Simulation summary

HSE06+D3(BJ) gives C10H6Cl2N2S2 [No. 2] (P = 4 GPa) a computed band gap of 2.84 eV. MS2 gives AsGaO3 [No. 99] a hole mass (harmonic mean over directions) of 0.978 m_e. mBEEF predicts that Co7Ir5 [No. 156] (remark: not the ground state; doubtful: it includes the strain energy of another functional's geometry) has a formation energy of 0.02 eV per atom. r2SCAN+D3(BJ) predicts that AlRbS2 [No. 15] has an electron effective mass of 0.34 electron masses. AM05 gives GaFe4Ti3 [No. 123] ((001) biaxial strain, ε = +3%) (remark: doubtful) a density of states within about 0.2 eV of the Fermi level of 0.803 states/eV per atom. GGA-PBEsol gives HfMn2As2 [I4/mmm] (on the lattice of HfMn2P2) an elastic constant C33 of 472.5 GPa, an elastic constant C44 of 89.35 GPa, a Poisson's ratio (Hill average) of 0.380, a longitudinal speed of sound in a polycrystal of 6.165 km/s, a transverse speed of sound in a polycrystal of 2.714 km/s and an elastic Debye temperature of 390.5 K. HSE06+D3 gives SO2 [No. 41] (uniaxial strain ε = -1% along [010]) a computed band gap of 4.53 eV. PET-OMat-S (machine-learned potential) gives Ga2ZnAu9 [No. 123] a volume of 17.6 Å³ per atom.